Computed values

r2SCAN predicts that orthorhombic Cu5Pd6Ta(010) surface [Cmmm, orthorhombic] (11.8 Å thick film) has a calculated electronic band gap of 0.0 eV.

LDA predicts that the (100) surface of Cs2PbCl2At2 [I4/mmm] (5.7 Å film) has a calculated electronic band gap of 2.7 eV.

HSE06 gives a film, in (100) orientation, of VZrSb (slab thickness of about 8 Å, surface indexed in the ordered cell) a calculated electronic band gap of 0.0 eV.

HSE06 predicts that a (100) slab of monoclinic cesium tetrafluoroarsenate(III) [C2, monoclinic] (7.6 Å thick film) has a calculated electronic band gap of 6.3 eV.

HSE06 gives the (100) surface of InP [P42/mnm] (10.8 Å film) a calculated electronic band gap of 1.8 eV. Experimentally, bulk InP (cubic (-43m), F-43m) has a band gap of 1.35 eV.

r2SCAN predicts that tetragonal AlPd2Y2(100) surface [P4/mbm, tetragonal] (11.1 Å thick film) has a calculated electronic band gap of 0.0 eV.

HSE06+D3 gives MgSn2O3 [Pmmn] a calculated electronic band gap of 1.5 eV.

HSE06 predicts that a film, in (110) orientation, of Pd2Sr3Ge4 (thickness: approx. 8 Å, indexing: ordered cell, substitution: Ni for outermost Pd) has a calculated electronic band gap of 0.0 eV.

HISS predicts that a (001) film of YFe4Sn6 (about 9 Å thick (on the ordered crystal's own axes)) has a calculated electronic band gap of 0.0 eV.

HSE06 gives orthorhombic AlHg2KS4 [I222, orthorhombic] a calculated electronic band gap of 2.7 eV.

HSE06 predicts that AlB2-type tantalum diboride(10-11) surface [P6/mmm, hexagonal] (16.6 Å thick film) has a calculated electronic band gap of 0.0 eV. Experimentally, bulk TaB2 (P6/mmm) has a band gap of 0 eV (metallic, no gap).

LDA gives monoclinic Sn2AuPd8(110) surface [C2/m, monoclinic] (7.8 Å thick film) a calculated electronic band gap of 0.0 eV.